Relaxed structures from a DFT study of these cases:
- H2 adsorbed on amorphous HfO2 with 6.7 OH per nm², carrying the product of O-H* + Ru(PhEt)(Et-chd) → O-Ru(PhEt)(Et-chd·H)*
- the reaction Ru(PhEt)(Et-chd·H)* + H2 → RuH(PhEt)* + Et-chd·H2 on amorphous HfO2 with 6.7 OH per nm², carrying the product of O-H* + Ru(PhEt)(Et-chd) → O-Ru(PhEt)(Et-chd·H)*
- the reaction Ru(PhEt)(Et-chd·H)* + H2 → Ru(Et-chd·H)(H2)* + PhEt (with further changes of bonds) on amorphous HfO2 with 6.7 OH per nm², carrying the product of O-H* + Ru(PhEt)(Et-chd) → O-Ru(PhEt)(Et-chd·H)*
- the reaction Ru(PhEt)(Et-chd·H)* + H2 → RuH(PhEt)(Et-chd·H)* + H* (with that H on an atom that held the fragment) on amorphous HfO2 with 6.7 OH per nm², carrying the product of O-H* + Ru(PhEt)(Et-chd) → O-Ru(PhEt)(Et-chd·H)*

They can include metastable forms and reference structures, such as a clean host or a free molecule. Learned potentials proposed many of the starting structures, and made any amorphous part.

A slab (C16H36Hf28O63Ru), relaxed in r2SCAN+rVV10 with the first 49 atoms held:
144
Lattice="11.0452 0 0 -0.3012 10.8186 0 0 0 32.5" pbc="T T F"
H 3.936 6.808 6
O 4.147 7.473 6.655
H 0.503 1.544 7.021
H 2.618 3.776 7.005
O 1.034 0.885 7.479
O 1.971 3.436 7.627
H 6.892 8.544 7.691
O 1.544 9.102 7.869
O 9.528 8.735 8.066
Hf 3.057 7.979 8.209
H 4.377 10.627 8.22
O 2.018 6.307 8.3
O 4.565 9.685 8.312
O 6.901 8.257 8.61
Hf -0.088 9.996 8.559
O 10.165 4.413 8.75
Hf 2.333 1.742 8.914
O 4.261 1.958 8.916
Hf 1.026 4.792 8.981
H 6.879 6.044 8.958
O 9.872 0.572 9.287
O 6.962 5.309 9.578
O 7.571 2.533 9.751
Hf 8.725 8.243 9.782
O 1.72 0.124 9.932
Hf 5.617 9.168 10.042
O 1.548 3.061 10.13
Hf 8.717 4.309 10.109
O 3.958 7.954 10.117
Hf 5.618 2.347 10.356
O 9.403 6.454 10.389
O 10.53 9.066 10.431
O 5.564 0.263 10.567
Hf 8.797 1.012 10.78
O 7.66 9.826 10.836
O 0.983 5.385 10.872
O 5.046 4.194 10.951
O 6.887 7.56 10.973
O 9.74 2.813 11.216
Hf 6.206 5.764 11.69
O 1.466 8.172 11.661
Hf 0.733 10.249 11.7
Hf -0.152 6.857 11.828
Hf 0.517 3.438 11.92
O 7.726 4.499 11.956
O 4.279 2.079 12.061
O 6.846 1.814 12.203
Hf 3.387 7.977 12.179
O 5.192 9.052 12.168
O 9.957 0.162 12.265
O 0.981 1.476 12.341
O 4.177 6.113 12.332
O 2.803 10.179 12.549
Hf 5.132 0.298 12.645
O 10.297 5.036 12.593
Hf 7.386 8.695 12.738
Hf 4.029 4.003 12.781
O 9.412 8.089 12.795
O 2.089 3.867 13.152
O 6.737 6.882 13.462
O 6.691 10.46 13.469
Hf 7.486 3.122 13.591
O 5.782 4.236 13.621
O 0.461 9.908 13.732
O 0.402 6.866 13.914
Hf 10.794 1.062 13.993
O -0.067 3.155 14.232
O 3.036 8.117 14.24
O 8.866 1.731 14.262
O 4.429 0.211 14.538
Hf 10.243 5.156 14.578
O 8.291 4.706 14.798
Hf 10.181 8.596 14.757
O 7.938 8.757 14.833
Hf 2.278 10.106 14.759
H 5.812 4.881 14.932
O 3.218 5.173 14.998
Hf 7.903 0.12 15.12
O 1.568 1.219 15.082
O 6.597 1.874 15.135
Hf 1.876 3.32 15.157
O 3.896 2.83 15.288
Hf 7.437 6.705 15.366
Hf 1.961 6.793 15.365
O 9.625 10.516 15.401
O 9.472 6.839 15.625
O 0.759 5.05 15.821
O 5.901 5.327 15.849
O 0.999 8.609 15.859
Hf 4.97 1.371 16.172
H 7.876 3.486 16.579
O 3.151 10.642 16.705
O 6.233 10.605 16.653
Hf 4.221 4.621 16.808
H 6.134 9.66 16.883
O 6.697 7.608 17.009
O 2.984 6.463 17.138
O 2.341 3.591 17.246
H 8.88 1.279 17.309
H 6.06 7.11 17.544
H 2.571 10.593 17.469
O 5.122 2.864 17.599
C 8.07 3.276 17.623
H 1.674 4.203 17.579
C 8.556 2.031 18.016
H 3.179 6.887 17.976
H 7.436 5.26 18.224
O 4.841 5.533 18.518
H 3.252 1.439 18.627
C 7.805 4.304 18.572
H 4.987 10.798 18.947
H 5.36 4.933 19.065
Ru 6.518 2.516 19.17
C 8.569 1.75 19.398
H 3.364 3.543 19.446
C 5.117 0.857 19.57
C 3.708 1.411 19.615
H 8.84 0.759 19.736
H 8.134 6.921 19.673
C 8.029 4.095 19.947
H 6.462 6.525 20.051
H 3.102 0.728 20.225
C 3.705 2.836 20.198
H 6.896 10.131 20.285
C 8.362 2.785 20.357
C 7.474 6.55 20.459
C 5.957 1.012 20.69
C 5.107 3.144 20.661
H 3.014 2.908 21.05
H 5.244 4.176 20.995
C 7.92 5.189 20.973
C 6.564 10.724 21.143
H 7.489 7.273 21.275
H 8.474 2.57 21.413
H 8.912 5.277 21.432
H 7.756 0.304 21.641
H 4.949 9.361 21.647
C 5.52 2.079 21.669
H 7.258 4.846 21.775
C 5.813 9.822 22.128
H 4.704 1.763 22.342
H 6.36 2.386 22.297
H 6.462 9.027 22.497
H 5.458 10.39 22.99

A slab (C16H38Hf28O63Ru), relaxed in r2SCAN+rVV10 with the first 49 atoms held:
146
Lattice="11.0452 0 0 -0.3012 10.8186 0 0 0 32.5" pbc="T T F"
H 3.936 6.808 6
O 4.147 7.473 6.655
H 0.503 1.544 7.021
H 2.618 3.776 7.005
O 1.034 0.885 7.479
O 1.971 3.436 7.627
H 6.892 8.544 7.691
O 1.544 9.102 7.869
O 9.528 8.735 8.066
Hf 3.057 7.979 8.209
H 4.377 10.627 8.22
O 2.018 6.307 8.3
O 4.565 9.685 8.312
O 6.901 8.257 8.61
Hf -0.088 9.996 8.559
O 10.165 4.413 8.75
Hf 2.333 1.742 8.914
O 4.261 1.958 8.916
Hf 1.026 4.792 8.981
H 6.879 6.044 8.958
O 9.872 0.572 9.287
O 6.962 5.309 9.578
O 7.571 2.533 9.751
Hf 8.725 8.243 9.782
O 1.72 0.124 9.932
Hf 5.617 9.168 10.042
O 1.548 3.061 10.13
Hf 8.717 4.309 10.109
O 3.958 7.954 10.117
Hf 5.618 2.347 10.356
O 9.403 6.454 10.389
O 10.53 9.066 10.431
O 5.564 0.263 10.567
Hf 8.797 1.012 10.78
O 7.66 9.826 10.836
O 0.983 5.385 10.872
O 5.046 4.194 10.951
O 6.887 7.56 10.973
O 9.74 2.813 11.216
Hf 6.206 5.764 11.69
O 1.466 8.172 11.661
Hf 0.733 10.249 11.7
Hf -0.152 6.857 11.828
Hf 0.517 3.438 11.92
O 7.726 4.499 11.956
O 4.279 2.079 12.061
O 6.846 1.814 12.203
Hf 3.387 7.977 12.179
O 5.192 9.052 12.168
O 9.959 0.169 12.268
O 0.987 1.483 12.343
O 4.176 6.116 12.337
O 2.794 10.182 12.548
Hf 5.151 0.299 12.639
O 10.294 5.041 12.598
Hf 7.389 8.696 12.737
Hf 4.034 3.985 12.798
O 9.414 8.094 12.797
O 2.08 3.923 13.149
O 6.745 6.892 13.463
O 6.705 10.463 13.466
Hf 7.489 3.138 13.588
O 5.8 4.278 13.598
O 0.456 9.91 13.731
O 0.4 6.87 13.925
Hf 10.798 1.067 13.995
O -0.064 3.16 14.223
O 3.016 8.112 14.247
O 8.871 1.743 14.275
O 4.462 0.107 14.535
Hf 10.237 5.158 14.585
O 8.291 4.705 14.816
Hf 10.173 8.603 14.754
O 7.941 8.771 14.839
Hf 2.268 10.09 14.756
H 5.798 4.915 14.893
O 3.213 5.204 15.041
Hf 7.912 0.14 15.116
O 1.567 1.231 15.075
O 6.566 1.879 15.061
O 3.893 2.839 15.096
Hf 1.869 3.334 15.137
Hf 7.438 6.716 15.372
Hf 1.943 6.797 15.386
O 9.628 10.526 15.402
O 9.475 6.847 15.625
O 0.753 5.043 15.833
O 5.88 5.36 15.816
O 0.993 8.626 15.87
Hf 4.907 1.409 16.061
H 8.243 2.863 16.652
O 3.101 10.739 16.698
O 6.284 10.768 16.721
Hf 4.236 4.677 16.824
O 6.726 7.612 17.023
H 6.173 9.849 17.027
O 2.402 3.552 17.22
O 2.957 6.46 17.19
H 2.759 0.035 17.404
O 5.109 2.871 17.505
H 1.719 4.127 17.589
H 7.464 4.966 17.628
H 6.104 7.108 17.573
C 8.318 3.014 17.723
H 0.324 10.414 17.835
H 3.148 6.937 18.001
H 9.48 6.748 18.132
H 9.021 0.999 18.282
C 7.927 4.237 18.283
H 0.692 0.068 18.41
O 4.959 5.595 18.483
C 8.702 1.978 18.623
H 4.86 0.022 18.685
Ru 6.563 2.224 18.826
H 3.152 1.787 18.972
H 5.578 5.06 18.99
C 9.533 6.866 19.215
H 6.717 9.803 19.307
C 5.025 0.823 19.404
H 9.486 7.935 19.433
C 8.371 4.664 19.588
H 10.501 6.486 19.551
H 7.439 6.572 19.591
C 3.805 1.61 19.828
H 3.933 3.783 19.783
C 8.387 6.125 19.913
C 8.686 2.312 19.997
C 6.147 0.694 20.255
C 6.653 10.245 20.306
C 4.236 2.962 20.432
C 8.765 3.678 20.437
H 3.231 1.015 20.551
C 5.738 2.932 20.632
H 7.679 10.452 20.628
H 8.915 1.527 20.706
H 5.011 8.975 20.945
H 6.176 3.864 20.994
H 8.461 6.253 20.997
H 6.607 8.32 21.317
C 6.019 9.238 21.27
C 6.106 1.675 21.416
H 3.754 3.134 21.406
H 9.095 3.898 21.446
H 7.07 1.749 21.919
H 5.348 1.409 22.172
H 5.952 9.648 22.28

A slab (C16H38Hf28O63Ru), relaxed in r2SCAN+rVV10 with the first 49 atoms held:
146
Lattice="11.0452 0 0 -0.3012 10.8186 0 0 0 32.5" pbc="T T F"
H 3.936 6.808 6
O 4.147 7.473 6.655
H 0.503 1.544 7.021
H 2.618 3.776 7.005
O 1.034 0.885 7.479
O 1.971 3.436 7.627
H 6.892 8.544 7.691
O 1.544 9.102 7.869
O 9.528 8.735 8.066
Hf 3.057 7.979 8.209
H 4.377 10.627 8.22
O 2.018 6.307 8.3
O 4.565 9.685 8.312
O 6.901 8.257 8.61
Hf -0.088 9.996 8.559
O 10.165 4.413 8.75
Hf 2.333 1.742 8.914
O 4.261 1.958 8.916
Hf 1.026 4.792 8.981
H 6.879 6.044 8.958
O 9.872 0.572 9.287
O 6.962 5.309 9.578
O 7.571 2.533 9.751
Hf 8.725 8.243 9.782
O 1.72 0.124 9.932
Hf 5.617 9.168 10.042
O 1.548 3.061 10.13
Hf 8.717 4.309 10.109
O 3.958 7.954 10.117
Hf 5.618 2.347 10.356
O 9.403 6.454 10.389
O 10.53 9.066 10.431
O 5.564 0.263 10.567
Hf 8.797 1.012 10.78
O 7.66 9.826 10.836
O 0.983 5.385 10.872
O 5.046 4.194 10.951
O 6.887 7.56 10.973
O 9.74 2.813 11.216
Hf 6.206 5.764 11.69
O 1.466 8.172 11.661
Hf 0.733 10.249 11.7
Hf -0.152 6.857 11.828
Hf 0.517 3.438 11.92
O 7.726 4.499 11.956
O 4.279 2.079 12.061
O 6.846 1.814 12.203
Hf 3.387 7.977 12.179
O 5.192 9.052 12.168
O 9.956 0.164 12.265
O 0.982 1.477 12.341
O 4.176 6.112 12.333
O 2.803 10.178 12.546
Hf 5.134 0.298 12.645
O 10.297 5.036 12.593
Hf 7.387 8.694 12.739
Hf 4.028 4.003 12.78
O 9.412 8.089 12.798
O 2.088 3.869 13.154
O 6.737 6.881 13.462
O 6.693 10.459 13.468
Hf 7.484 3.123 13.588
O 5.78 4.237 13.62
O 0.461 9.907 13.731
O 0.404 6.865 13.916
Hf 10.794 1.065 13.993
O -0.066 3.157 14.233
O 3.033 8.116 14.241
O 8.866 1.736 14.266
O 4.425 0.211 14.534
Hf 10.244 5.157 14.578
O 8.29 4.708 14.797
Hf 10.182 8.597 14.761
O 7.936 8.755 14.838
Hf 2.276 10.105 14.758
H 5.806 4.884 14.929
O 3.217 5.173 15.006
Hf 7.905 0.121 15.119
O 1.567 1.22 15.084
O 6.591 1.869 15.127
Hf 1.876 3.324 15.161
O 3.894 2.831 15.289
Hf 7.439 6.7 15.366
Hf 1.962 6.793 15.37
O 9.626 10.519 15.394
O 9.473 6.838 15.625
O 0.758 5.052 15.825
O 5.895 5.331 15.846
O 0.998 8.609 15.862
Hf 4.966 1.368 16.167
H 7.96 3.339 16.506
O 6.231 10.602 16.647
O 3.152 10.635 16.701
Hf 4.224 4.62 16.816
H 6.13 9.659 16.879
O 6.716 7.591 17.029
O 2.992 6.465 17.144
O 2.344 3.592 17.253
H 8.956 1.181 17.397
H 2.574 10.582 17.467
O 5.123 2.859 17.595
C 8.12 3.186 17.563
H 1.677 4.201 17.594
H 6.08 7.094 17.567
C 8.608 1.977 18.045
H 7.386 5.172 18.05
H 3.184 6.895 17.98
H 8.609 8.911 17.987
H 9.244 9.291 18.093
C 7.791 4.25 18.449
O 4.863 5.528 18.525
H 3.246 1.431 18.61
H 4.984 10.781 18.868
Ru 6.528 2.487 19.147
H 5.36 4.923 19.086
C 8.595 1.784 19.446
C 5.124 0.822 19.516
H 3.39 3.519 19.47
C 3.717 1.381 19.591
H 9.189 6.593 19.683
H 8.88 0.821 19.846
C 7.968 4.131 19.839
H 6.967 10.128 20.13
H 3.117 0.686 20.195
C 3.726 2.792 20.205
C 8.346 2.864 20.342
H 6.909 5.893 20.384
C 5.975 0.941 20.631
C 5.132 3.076 20.671
C 7.775 5.32 20.728
C 9.019 6.214 20.693
H 5.281 4.095 21.036
H 9.91 5.663 21.001
C 6.586 10.632 21.023
H 3.038 2.851 21.06
H 4.982 9.201 21.326
H 8.438 2.715 21.411
H 8.896 7.068 21.36
H 7.746 0.186 21.593
C 5.545 1.977 21.644
H 7.569 4.989 21.749
C 5.819 9.623 21.884
H 6.471 8.802 22.189
H 4.73 1.64 22.309
H 6.387 2.264 22.279
H 5.423 10.091 22.788

A slab (C16H36Hf28O63Ru), relaxed in r2SCAN+rVV10 with the first 49 atoms held:
144
Lattice="11.0452 0 0 -0.3012 10.8186 0 0 0 32.5" pbc="T T F"
H 3.936 6.808 6
O 4.146 7.474 6.655
H 0.503 1.544 7.021
H 2.618 3.776 7.006
O 1.034 0.885 7.479
O 1.971 3.436 7.627
H 6.892 8.544 7.691
O 1.544 9.102 7.87
O 9.528 8.735 8.066
Hf 3.057 7.979 8.209
H 4.377 10.627 8.22
O 2.018 6.307 8.3
O 4.565 9.685 8.312
O 6.901 8.256 8.61
Hf -0.088 9.996 8.558
O 10.165 4.413 8.75
Hf 2.333 1.742 8.914
O 4.261 1.958 8.916
Hf 1.026 4.792 8.981
H 6.879 6.044 8.958
O 9.872 0.572 9.287
O 6.962 5.309 9.578
O 7.57 2.533 9.751
Hf 8.725 8.243 9.782
O 1.72 0.124 9.932
Hf 5.617 9.168 10.042
O 1.548 3.061 10.13
Hf 8.717 4.309 10.109
O 3.958 7.954 10.117
Hf 5.618 2.347 10.356
O 9.403 6.454 10.39
O 10.53 9.066 10.431
O 5.564 0.263 10.567
Hf 8.797 1.012 10.78
O 7.66 9.826 10.836
O 0.983 5.385 10.872
O 5.046 4.194 10.951
O 6.887 7.56 10.973
O 9.74 2.813 11.216
Hf 6.206 5.764 11.69
O 1.466 8.172 11.661
Hf 0.732 10.249 11.7
Hf -0.152 6.857 11.828
Hf 0.517 3.438 11.92
O 7.726 4.499 11.956
O 4.279 2.08 12.061
O 6.846 1.814 12.203
Hf 3.387 7.977 12.179
O 5.192 9.052 12.168
O 9.957 0.162 12.265
O 0.981 1.476 12.342
O 4.177 6.113 12.332
O 2.803 10.179 12.549
Hf 5.132 0.299 12.645
O 10.297 5.036 12.593
Hf 7.386 8.695 12.738
Hf 4.029 4.003 12.781
O 9.412 8.089 12.795
O 2.088 3.868 13.152
O 6.737 6.882 13.463
O 6.691 10.46 13.469
Hf 7.486 3.123 13.591
O 5.782 4.236 13.622
O 0.46 9.908 13.732
O 0.401 6.867 13.914
Hf 10.793 1.062 13.993
O -0.067 3.155 14.232
O 3.035 8.118 14.24
O 8.865 1.731 14.262
O 4.428 0.213 14.537
Hf 10.242 5.157 14.578
O 8.291 4.705 14.801
Hf 10.181 8.597 14.757
O 7.937 8.757 14.833
Hf 2.278 10.106 14.758
H 5.813 4.881 14.932
O 3.217 5.175 14.998
Hf 7.903 0.12 15.119
O 1.568 1.22 15.083
O 6.596 1.874 15.136
Hf 1.876 3.321 15.156
O 3.895 2.831 15.287
Hf 7.436 6.705 15.366
Hf 1.96 6.794 15.365
O 9.624 10.517 15.402
O 9.472 6.839 15.625
O 0.758 5.051 15.821
O 5.9 5.329 15.85
O 0.998 8.609 15.86
Hf 4.968 1.371 16.17
H 7.886 3.477 16.586
O 3.151 10.64 16.703
O 6.231 10.604 16.652
Hf 4.219 4.624 16.807
H 6.132 9.659 16.879
O 6.696 7.609 17.01
O 2.983 6.466 17.14
O 2.339 3.594 17.245
H 8.874 1.263 17.318
H 6.06 7.11 17.544
H 2.57 10.591 17.467
O 5.115 2.867 17.597
C 8.07 3.262 17.63
H 1.671 4.207 17.576
C 8.546 2.014 18.024
H 3.178 6.892 17.976
H 7.439 5.247 18.233
O 4.841 5.534 18.52
H 3.226 1.455 18.605
C 7.802 4.288 18.582
H 4.95 10.796 18.92
H 5.357 4.933 19.067
Ru 6.5 2.503 19.167
C 8.546 1.728 19.406
H 3.353 3.552 19.442
C 5.086 0.852 19.548
C 3.68 1.416 19.594
H 8.811 0.736 19.743
H 8.179 6.896 19.693
C 8.016 4.075 19.957
H 6.491 6.532 20.033
H 3.068 0.731 20.197
C 3.686 2.836 20.189
H 6.86 10.111 20.252
C 8.339 2.761 20.367
C 7.494 6.537 20.463
C 5.923 0.991 20.672
C 5.089 3.129 20.658
H 2.993 2.906 21.039
H 5.234 4.157 21
C 7.904 5.167 20.984
C 6.518 10.689 21.116
H 7.505 7.258 21.281
H 8.443 2.543 21.423
H 8.886 5.236 21.466
H 7.703 0.254 21.636
H 4.891 9.319 21.561
C 5.49 2.052 21.659
H 7.217 4.835 21.77
C 5.744 9.772 22.069
H 4.669 1.736 22.326
H 6.331 2.348 22.292
H 6.383 8.97 22.44
H 5.369 10.326 22.932

A slab (C8H28Hf28O63Ru), relaxed in r2SCAN+rVV10 with the first 49 atoms held:
128
Lattice="11.0452 0 0 -0.3012 10.8186 0 0 0 32.5" pbc="T T F"
H 3.936 6.808 6
O 4.146 7.474 6.655
H 0.503 1.544 7.021
H 2.618 3.776 7.006
O 1.034 0.885 7.479
O 1.971 3.436 7.627
H 6.892 8.544 7.691
O 1.544 9.102 7.87
O 9.528 8.735 8.066
Hf 3.057 7.979 8.209
H 4.377 10.627 8.22
O 2.018 6.307 8.3
O 4.565 9.685 8.312
O 6.901 8.256 8.61
Hf -0.088 9.996 8.558
O 10.165 4.413 8.75
Hf 2.333 1.742 8.914
O 4.261 1.958 8.916
Hf 1.026 4.792 8.981
H 6.879 6.044 8.958
O 9.872 0.572 9.287
O 6.962 5.309 9.578
O 7.57 2.533 9.751
Hf 8.725 8.243 9.782
O 1.72 0.124 9.932
Hf 5.617 9.168 10.042
O 1.548 3.061 10.13
Hf 8.717 4.309 10.109
O 3.958 7.954 10.117
Hf 5.618 2.347 10.356
O 9.403 6.454 10.39
O 10.53 9.066 10.431
O 5.564 0.263 10.567
Hf 8.797 1.012 10.78
O 7.66 9.826 10.836
O 0.983 5.385 10.872
O 5.046 4.194 10.951
O 6.887 7.56 10.973
O 9.74 2.813 11.216
Hf 6.206 5.764 11.69
O 1.466 8.172 11.661
Hf 0.732 10.249 11.7
Hf -0.152 6.857 11.828
Hf 0.517 3.438 11.92
O 7.726 4.499 11.956
O 4.279 2.08 12.061
O 6.846 1.814 12.203
Hf 3.387 7.977 12.179
O 5.192 9.052 12.168
O 9.959 0.159 12.264
O 0.984 1.479 12.342
O 4.18 6.117 12.339
O 2.793 10.176 12.545
Hf 5.15 0.301 12.64
O 10.298 5.043 12.604
Hf 7.397 8.711 12.733
Hf 4.034 3.987 12.798
O 9.417 8.092 12.793
O 2.081 3.903 13.143
O 6.758 6.893 13.466
O 6.697 10.463 13.48
Hf 7.49 3.134 13.604
O 5.797 4.283 13.604
O 0.459 9.905 13.734
O 0.396 6.875 13.93
Hf 10.793 1.061 13.99
O 8.872 1.736 14.25
O -0.07 3.16 14.226
O 3.027 8.111 14.247
O 4.435 0.146 14.525
Hf 10.227 5.163 14.589
O 8.285 4.713 14.808
Hf 10.172 8.603 14.757
O 7.962 8.779 14.825
Hf 2.269 10.095 14.759
H 5.806 4.919 14.89
O 3.208 5.196 15.003
Hf 7.917 0.147 15.128
O 1.57 1.226 15.074
O 6.583 1.887 15.086
O 3.896 2.855 15.138
Hf 1.858 3.316 15.127
Hf 7.416 6.73 15.357
Hf 1.946 6.801 15.376
O 9.636 10.529 15.399
O 9.45 6.853 15.639
O 0.753 5.057 15.83
O 5.875 5.359 15.823
O 1.005 8.61 15.875
Hf 4.945 1.371 16.102
Hf 4.213 4.575 16.739
O 3.124 10.701 16.708
O 6.251 10.709 16.685
O 6.455 7.749 16.848
H 6.153 9.764 16.926
H 5.536 7.481 16.957
O 2.345 3.577 17.219
O 3.075 6.458 17.158
H 2.514 10.773 17.447
O 4.999 2.813 17.497
H 1.659 4.184 17.524
H 7.347 3.897 17.96
H 3.055 6.863 18.028
H 7.514 3.076 18.181
O 5.122 5.249 18.522
H 5.704 6.015 18.487
H 5.034 0.196 18.871
H 3.36 1.764 19.202
Ru 6.167 3.468 19.184
H 7.325 0.878 19.452
C 5.157 0.706 19.829
C 6.482 1.44 19.849
H 7.155 4.468 19.902
C 3.983 1.661 20.094
C 4.481 3.031 20.476
H 3.728 3.813 20.538
H 4.892 10.728 20.583
H 8.898 2.255 20.845
H 3.333 1.274 20.889
C 6.78 2.376 20.88
C 5.664 3.225 21.225
C 8.106 2.47 21.568
H 8.265 3.493 21.922
H 5.802 4.05 21.913
H 8.06 0.46 22.386
C 8.187 1.486 22.736
H 9.152 1.555 23.241
H 7.405 1.688 23.47

A slab (C8H28Hf28O63Ru), relaxed in r2SCAN+rVV10 with the first 49 atoms held:
128
Lattice="11.0452 0 0 -0.3012 10.8186 0 0 0 32.5" pbc="T T F"
H 3.936 6.808 6
O 4.146 7.474 6.655
H 0.503 1.544 7.021
H 2.618 3.776 7.006
O 1.034 0.885 7.479
O 1.971 3.436 7.627
H 6.892 8.544 7.691
O 1.544 9.102 7.87
O 9.528 8.735 8.066
Hf 3.057 7.979 8.209
H 4.377 10.627 8.22
O 2.018 6.307 8.3
O 4.565 9.685 8.312
O 6.901 8.256 8.61
Hf -0.088 9.996 8.558
O 10.165 4.413 8.75
Hf 2.333 1.742 8.914
O 4.261 1.958 8.916
Hf 1.026 4.792 8.981
H 6.879 6.044 8.958
O 9.872 0.572 9.287
O 6.962 5.309 9.578
O 7.57 2.533 9.751
Hf 8.725 8.243 9.782
O 1.72 0.124 9.932
Hf 5.617 9.168 10.042
O 1.548 3.061 10.13
Hf 8.717 4.309 10.109
O 3.958 7.954 10.117
Hf 5.618 2.347 10.356
O 9.403 6.454 10.39
O 10.53 9.066 10.431
O 5.564 0.263 10.567
Hf 8.797 1.012 10.78
O 7.66 9.826 10.836
O 0.983 5.385 10.872
O 5.046 4.194 10.951
O 6.887 7.56 10.973
O 9.74 2.813 11.216
Hf 6.206 5.764 11.69
O 1.466 8.172 11.661
Hf 0.732 10.249 11.7
Hf -0.152 6.857 11.828
Hf 0.517 3.438 11.92
O 7.726 4.499 11.956
O 4.279 2.08 12.061
O 6.846 1.814 12.203
Hf 3.387 7.977 12.179
O 5.192 9.052 12.168
O 9.96 0.159 12.263
O 0.985 1.48 12.342
O 4.18 6.117 12.338
O 2.793 10.176 12.545
Hf 5.15 0.301 12.641
O 10.298 5.043 12.604
Hf 7.397 8.711 12.734
Hf 4.034 3.987 12.796
O 9.417 8.092 12.793
O 2.081 3.902 13.143
O 6.758 6.893 13.466
O 6.697 10.463 13.479
Hf 7.489 3.134 13.605
O 5.796 4.283 13.605
O 0.459 9.905 13.734
O 0.397 6.875 13.93
Hf 10.793 1.061 13.989
O 8.872 1.735 14.247
O -0.07 3.16 14.226
O 3.027 8.11 14.247
O 4.435 0.147 14.524
Hf 10.228 5.163 14.589
O 8.285 4.712 14.808
Hf 10.172 8.603 14.757
O 7.963 8.779 14.824
Hf 2.269 10.095 14.759
H 5.806 4.919 14.891
O 3.209 5.195 15.004
Hf 7.917 0.146 15.128
O 1.57 1.225 15.073
O 6.584 1.887 15.088
O 3.895 2.854 15.142
Hf 1.859 3.315 15.128
Hf 7.416 6.729 15.356
Hf 1.946 6.8 15.376
O 9.636 10.529 15.399
O 9.45 6.853 15.638
O 0.753 5.057 15.83
O 5.875 5.359 15.824
O 1.006 8.609 15.875
Hf 4.946 1.37 16.104
Hf 4.213 4.573 16.741
O 3.124 10.7 16.708
O 6.251 10.705 16.682
O 6.454 7.753 16.843
H 6.154 9.759 16.921
H 5.538 7.478 16.96
O 2.344 3.575 17.219
O 3.075 6.455 17.16
H 2.515 10.771 17.448
O 4.998 2.811 17.499
H 1.658 4.182 17.525
H 7.343 3.905 17.913
H 3.053 6.859 18.03
H 7.526 3.087 18.134
O 5.125 5.243 18.523
H 5.702 6.013 18.494
H 5.068 0.189 18.867
H 3.399 1.752 19.237
Ru 6.195 3.467 19.163
H 7.369 0.88 19.394
C 5.212 0.699 19.823
C 6.534 1.438 19.813
H 7.193 4.472 19.862
C 4.04 1.649 20.116
C 4.542 3.02 20.491
H 3.788 3.799 20.574
H 4.966 10.721 20.575
H 8.969 2.274 20.748
C 6.851 2.371 20.842
H 3.408 1.258 20.923
C 5.741 3.214 21.215
C 8.195 2.471 21.495
H 8.353 3.491 21.857
H 5.89 4.036 21.904
H 8.198 0.45 22.289
C 8.32 1.473 22.647
H 9.297 1.55 23.126
H 7.556 1.655 23.406
